Computed values

[LDA] Ru2Al3 (I4/mmm): DOS near E_F (about ±0.2 eV) = 0.283 states/eV per atom
[HSE06] AgLiHgSiSe4 (I-4) (remark: without LO-TO splitting): top zone-centre optical mode = 431 cm-1
[r2SCAN] Sr2Mg2SiGe (P4mm): wavenumber of the lowest-lying optical phonon at the Brillouin zone centre (negative if imaginary) = 96.96 cm-1
[HSE06] HgZn4SeTe4 (Cm): theoretical energy gap = 1.31 eV
[r²SCAN+rVV10] rhombohedral graphite (carbon), ε_biax = -2.4% in the (0001) plane, all other strains zero: mean nearest-neighbour (NN) spacing = 1.385 Å, shortest center-to-vertex distance in the C coordination polyhedron = 1.385 Å, maximum first-shell C–neighbour separation r_max = 1.385 Å
[PBE0] Cs2IF (P4/mmm) (remark: doubtful: it includes the strain energy of another functional's geometry): energy relative to the composition-weighted average of CsF and CsI in their Fm-3m forms = 218.9 meV atom⁻¹
[LDA] tin sesquiselenide (R-3m): elastic stiffness constant C33 = 49.95 GPa, elastic stiffness constant C44 = 9.36 GPa, VRH Poisson's ratio = 0.342
[HISS] Ag2InGaTeSe3 (P1): v_L (polycrystal) = 3.630 km s⁻¹, transverse elastic wave velocity in the polycrystal = 1.772 km s⁻¹, Debye characteristic temperature from elastic data = 196.0 K
[r²SCAN+rVV10] Nb-Fe compound Nb5Fe (P4/mmm), +0.8% (001) biaxial strain: DOS near E_F (about ±0.2 eV) = 1.033 states/eV per atom, spin polarization near the Fermi level = 9.06 %, maximum spin magnetic moment on a single atom = 2.132 Bohr magnetons, energy relative to the unstrained structure = 1.600 meV atom⁻¹, average in-plane stress (σ_xx + σ_yy)/2 (tensile > 0) = 1.933 GPa
[r2SCAN] Ag2CdSnS4 (silver cadmium tin sulfide) (I-42m), in the Ag2ZnSnS4 lattice: theoretical energy gap = 0.74 eV
[HSE06] MgScGe2 (magnesium scandium germanide) (P4/mmm): elastic stiffness constant C33 = 158.3 GPa, elastic stiffness constant C44 = 18.44 GPa, VRH Poisson's ratio = 0.355, v_L (polycrystal) = 4.726 km s⁻¹, transverse elastic wave velocity in the polycrystal = 2.243 km s⁻¹, Debye characteristic temperature from elastic data = 284.0 K
[PBEsol+D3(BJ)] Sn2PbSi (tin lead silicide) (P-6m2): formation enthalpy = 0.24 eV/atom
[HSE12s] Mn-Fe-Ni compound MnFe2Ni (I4/mmm), ε_biax = +2% in the (001) plane, all other strains zero (remark: doubtful): average in-plane stress (σ_xx + σ_yy)/2 (tensile > 0) = 3.882 GPa
[MACE-MPA-0 (machine-learned potential)] Nb2CoSi2 (niobium cobalt silicide) (Immm): mean atomic volume = 14.2 Å^3/atom
[MS-PBEl] V4CN (C2/m): DOS near E_F (about ±0.2 eV) = 0.576 states/eV per atom
[PBEsol] AlGa2PSb2 (I-4m2): elastic stiffness constant C13 = 43.83 GPa, elastic stiffness constant C33 = 95.22 GPa, elastic stiffness constant C44 = 41.92 GPa, VRH Poisson's ratio = 0.260, empirical Vickers hardness estimate = 5.189 GPa, v_L (polycrystal) = 4.726 km s⁻¹